HSE06 predicts that the Al–Se complex (Al_Si–Se_Si) in diamond cubic Si (Fd-3m, #227) (charge 0, spin 1/2, about C3v symmetry, nucleus: Si with 4 Si at 2.35 to 2.36 Å, 5.83 Å from the atom with the most spin, mean of 3 alike) (remark: probably depends on the cell's size; the isotropic part lacks core polarization) has a ²⁹Si Fermi contact term of -16.2 MHz and a ²⁹Si dipolar hyperfine coupling T (A∥ = a_iso + 2T) of -0.28 MHz.
r2SCAN-D4/SMD//B3LYP-D4 predicts that Si–N bond cleavage by F⁻ in the silicon nitride cluster model Si(NH2)3-NH2 in aqueous solution (no further explicit waters, etchant at 1 mol/L, associative path) (remark: this method missed its lab check; the change with temperature is unreliable; with so few waters the barrier may be far off; ωB97M-V's Si-N barriers are far below those from measured etch rates) has a log10 of the pseudo-first-order Eyring rate constant per bond in s⁻¹ at 80 °C and 1 mol/L etchant of -2.1.
r2SCAN+rVV10 predicts that an N atom (in C7H11NZr; bonded to 2 C and Zr, and to Zr of the surface) of the adsorbed product of the step O-H* + O-Zr(C5H5)(NMe2)2* → (O)2Zr(C5H5)(NMe2)* + HNMe2 (earlier: ZrCp(NMe2)3 binds at O-H and loses NMe2 as HNMe2) on hydroxylated m-ZrO2(-111) at a bridging OH coverage of 4.5 nm⁻² (coverage 0.75 per nm²) (remark: the product may have lower forms) has a length of the shortest nitrogen–carbon bond of 1.46 Å, a largest bonded N–C distance of 1.47 Å, a d_N-Zr of 2.23 Å, a bond length between adsorbate N and surface Zr of 2.40 Å and a height h above the top non-H atom of the adsorbate-free slab of 1.1 Å.
r²SCAN gives an O-on-As substitution in cubic AlAs (net spin 0 μB at charge +1 and 1 μB at charge 0) a ΔQ (+1/0) of 2.84 amu^½ Å and a maximum displacement of any atom between the q = +1 and q = 0 geometries of 0.49 Å.
HSE06 gives a Nb-on-Al substitution in corundum (Al2O3) (charge -1, spin 3/2, about C3 symmetry, nucleus: Al with 6 O at 1.87 to 1.98 Å, 2.68 Å from the atom with the most spin) (remark: the isotropic part lacks core polarization) an isotropic component of the aluminum-27 hyperfine interaction of -3.48 MHz and a b(²⁷Al) = (A∥ − A_iso)/2 of 1.03 MHz.
optB88-vdW//rev-vdW-DF2 gives adsorbed CHOH → adsorbed HCO + adsorbed H on η2-CuAl(001) with Al/Cu termination, lattice axes labelled so that b < c < a (remark: not checked against measurements) a ΔrE for separately adsorbed species of -0.62 eV.
transition-state theory with Eckart tunneling on r2SCAN-D4//ωB97X-D3(BJ) gives Ga(CH3)(NH2)2 + NH3 → Ga(NH2)3 + CH4 (gas-phase protonolysis) (remark: the same calculation in ωB97M-V missed its lab check on rates) a log10 k_HPL at 100 °C (k in cm³/molecule/s) of -25.9, a log10 k_HPL at 200 °C (k in cm³/molecule/s) of -23.4, a log10 k_HPL at 300 °C (k in cm³/molecule/s) of -21.7 and a log10 k_HPL at 400 °C (k in cm³/molecule/s) of -20.4.
r²SCAN gives a Ga atom (bonded to 4 O; 3.30 Å from the defect) at an O vacancy (charge +2; the missing O was bonded to 3 Ga; nearest metals Ga at 1.9 Å, Ga at 2.1 Å, Ga at 2.4 Å, Ga at 3.3 Å and Ga at 3.3 Å) in amorphous In-Ga-Zn oxide (In:Ga:Zn = 1:3:2) (remark: such values missed their lab check; a learned potential made the glass; includes a lasting rearrangement of the glass; the sign means little, as η is near 1) a ⁷¹Ga QCC (C_Q) of -21.6 MHz and an EFG asymmetry parameter η of 0.91.
r²SCAN predicts that Ir at an interstitial site in cubic GaAs (charge -1, atom: As with 4 Ga at 2.41 to 2.79 Å and 1 Ir at 2.48 Å, 2.5 Å from the defect) has a ground-state Bader charge of As of -0.59 e and a shift in the QTAIM atomic charge of As from its value in the defect-free crystal of 0.08 e.
PBEsol predicts that an added oxygen atom in amorphous VN (begun with parallel moments, mean over cells) (remark: not checked against measurements; a most stable site has a host atom moved to another place, and a lower one may have been missed; the glass itself settled at a site, which makes this unsure; the magnetic state may change with the impurity at a site; a learned potential made the glass) has a zero-point correction to the solution energy at the most stable site (from triplet O2 gas) of 0.04 eV.
LAK on r2SCAN geometries gives an In atom (neighbours O at 2.09, 2.15, 2.18, 2.20, 2.25 and 2.26 Å; nearest metal Ga at 2.79 Å; 4.91 Å from the defect) at an O vacancy with one H 2.4 Å away (charge 0; as H on metal; the missing O was bonded to 2 In and 1 Zn; the metals nearest to the vacant site are In at 1.9 Å, In at 2.3 Å, Zn at 2.4 Å, In at 3.2 Å and Zn at 3.3 Å) in low-density a-InGaZnO4 (ρ = 5.53 g/cm³) (remark: not checked against measurements; a learned potential made the glass; the isotropic part lacks core polarization; this form is never the stable one in HSE06) an isotropic hyperfine constant A_iso of ¹¹⁵In of 64.3 MHz, a smallest-magnitude eigenvalue of the In-115 hyperfine matrix of 63.1 MHz, a ¹¹⁵In A-tensor principal value (middle by absolute value) of 63.8 MHz and a principal ¹¹⁵In hyperfine coupling constant of greatest magnitude of 66.0 MHz.
PBEsol ΔSCF on HSE06 geometries predicts that an O atom (bonded to 1 In at 2.00 Å, 1 Hf at 2.00 Å and 1 Zn at 2.04 Å; bonded to the added In; 1.2 Å into the amorphous HfO2 from the interface) at In on Hf's site (charge -1; 0.6 Å into the amorphous HfO2 from the interface) in a stack of amorphous InGaZn4O7 capped with amorphous HfO2 (remark: atoms' shifts narrowly missed their lab check; one small model of the interface) has a ΔBE (O 1s, same atom, with defect minus without) of -0.34 eV, an initial-state O 1s binding energy shift relative to the same atom in the defect-free structure of -0.26 eV and a core-hole screening contribution to the O 1s shift with respect to the same atom in the absence of the defect of -0.08 eV.